DFT results

Q: What does rev-vdW-DF2 give for Si at the coherent Cu(111)–2 ML h-BN interface (one solute atom per 0.66 nm², with BN strained 0.7% and 0.7% to fit a 1:1 surface-cell match at 0° rotation) (remark: not checked against measurements; an idealized interface, with no sites tried inside the BN)?
A: The segregation energy from a substitutional site in bulk Cu (negative if bound) (most stable site) is -0.34 eV.

Q: What does DFT (r2SCAN) give for an In atom (bonded to 6 O; 3.04 Å from the defect) at interstitial H (charge +1; as a hydroxyl; nearest metals Ga at 2.5 Å, In at 2.6 Å, In at 2.9 Å, In at 3.0 Å and In at 3.1 Å) in amorphous In-Ga oxide (In:Ga = 3:1) (remark: not checked against measurements; a learned potential made the glass; without the cell's charged background, about 0.2 eV higher per unit of positive charge; with the core hole its sign may differ)?
A: The initial-state In 1s binding-energy shift (relative to its element's mean in the defect-free film) is 0.29 eV and the initial-state In 1s binding-energy shift (relative to the same atom without the defect) is 0.37 eV.

Task: estimate the r2SCAN+rVV10 result for a 2-atom Rh cluster on bare IrO2(110) (lowest heaped or upright form) (remark: the thin slab distorts).
Answer: shortest Rh-Rh distance within the cluster 2.24 Å, shortest distance to a surface O atom 2.02 Å, net Bader charge on the cluster 0.76 e, net Hirshfeld spin moment on the cluster 3.5 μB and adhesion energy against the free cluster frozen in this shape (positive if bound) 2.81 eV

Task: estimate the r2SCAN-D4/SMD//B3LYP-D4 result for the oxidative reaction between the HO2⁻ ion and the Si–H bond of Si(SiH3)3–H (a molecular model of silicon) in aqueous medium (stepwise oxidation mechanism, 2 additional explicit waters, etchant concentration 1 mol/L) (remark: this method missed its lab check; the change with temperature is unreliable).
Answer: log10 of the Eyring rate per bond in s⁻¹ (80 °C, 1 mol/L of etchant) 4.7

Q: What does HISS give for tungsten at the aluminum position in wurtzite AlN (#186) (spin magnetic moments of 3 and 4 μB in charge states 0 and -1, respectively) (remark: the spin is unsure; such values missed their lab check)?
A: The emission width at 0 K (electron capture at charge 0) is 0.42 eV and the emission width at 0 K (hole capture at charge -1) is 0.49 eV.

Q: What does r2SCAN+rVV10 give for the reaction Si-N + HCl → Si-Cl + H-N of one molecule with one Si-N bond in Si-rich hydrogenated amorphous silicon nitride (a-SiN:H, 13 at.% H, Si52N56H16 supercell) (at one 1.78 Å bond picked for a low transition state, with the attacked Si bonded to 3 N and 1 Si, and the leaving N to 3 Si at angles of 103° and 113° to the bond, at the transition state) (remark: the glass is a bond-switching model; the attacked bond doesn't fully break)?
A: The imaginary wavenumber with the rest of the glass held still is 676 cm-1, the distance from the attacked Si to the leaving N is 1.84 Å, the distance from the attacked Si to the molecule's Cl is 3.20 Å, the distance from the molecule's Cl to the transferred H is 1.53 Å and the distance from the leaving N to the transferred H is 1.34 Å.

Q: What does RPBE at r2SCAN's lattice give for B on Ge's site next to a vacancy of Si in zinc-blende SiGe (F-43m) (an ordered alloy, charge 0, C3v symmetry, local vibrational mode: the 3rd highest of 3, 2-fold degenerate, in a phonon gap) (remark: its lab check passed, but had no case like this; may depend on the cell's size and k-points)?
A: The harmonic wavenumber is 272 cm-1.

Task: estimate the r2SCAN+rVV10 result for H/4H-SiC(11-20) at 22.4 H per nm², starting from the bare surface (simulation cell with a 1.07 nm² cross-section parallel to the surface) (remark: a rebuilt layer, which a real surface needn't reach; from a provisional projection).
Answer: mean H-C ICOHP (added H bonded to 1 C) -8.59 eV and mean H-C bond order ICOBI (added H bonded to 1 C) 0.90